Task: estimate the r2SCAN+D3(BJ) result for HfSe3 (P21/m) (+2.25% shear strain between [100] and [010]).
Answer: lowest zone-center optical phonon frequency (negative if imaginary) 49.39 cm⁻¹

Q: What does DFT-HSE06 give for YNi₃Au₂ (P6/mmm, #191) (in the YNi₃Cu₂ lattice) (remark: doubtful)?
A: The lowest zone-center optical phonon frequency (negative if imaginary) is 16.47 cm⁻¹.

Q: What does SevenNet-0 (machine-learned potential) give for Ba2ZnSn (Fm-3m)?
A: The lowest zone-center optical phonon frequency (negative if imaginary) is 20.11 cm⁻¹.

Task: estimate the vdW-DF2 result for Mg₂Al₂Te₄Se (P-3m1, #164) ([1-100] axis strained uniaxially by +0.5%).
Answer: lowest zone-center optical phonon frequency (negative if imaginary) -38.23 cm⁻¹